Computed values

Task: estimate the r2SCAN+D3(BJ)-ATM result for LiInS2 [Pmn21].
Answer: conduction-band effective mass 0.29 m0

Q: What does BEEF-vdW give for Ra$_{2}$YSbO$_{6}$ [Fm-3m]?
A: The conduction-band effective mass is 0.38 m0.

Q: What does PBEsol give for ScYTl$_{2}$Te$_{3}$S [Pm] (remark: doubtful)?
A: The conduction-band effective mass is 0.93 m0.

Task: estimate the HSE06 result for ordered Cs$_{2}$S$_{0.5}$Se$_{0.5}$ [P4/mmm].
Answer: conduction-band effective mass 0.34 m0